DFT results

Compound, Symmetry, Method, Remark, Formation energy referenced to the Pmn21 phases of Ga₂PSb and Al₂PSb [meV atom⁻¹]
monoclinic AlGa₃P₂Sb₂, #6, DFT-HSE06, doubtful: it includes the strain energy of another functional's geometry, -13.04